Computed values

RPBE gives B interstitial transport along the (113) twin in C54-structured TiSi2 (axes ordered a < b < c) (remark: not checked against measurements) an E_seg relative to the same defect in bulk TiSi2 (negative = bound) of -0.72 eV.